{"formula": "H6VO3F3", "sg": "R3m, No. 160", "xc": "AM05", "largest on-site spin moment [μ_B]": 1.503}
{"formula": "CaFeSb2O6", "sg": "R3, No. 146", "xc": "HSE06", "remark": "doubtful: the cell isn't fully relaxed", "largest on-site spin moment [μ_B]": 3.679}